{"compound": "underdense amorphous InGaZnO4 of density 5.53 g/cm³", "system": "O atom (bonded to 3 In and 1 Zn at 2.05 to 2.15 Å), quenched sample no. 6, free of defects", "method": "LAK on r2SCAN geometries", "remark": "such values missed their lab check; a learned potential made the glass", "¹⁷O NMR quadrupolar coupling parameter C_Q [MHz]": -2.77}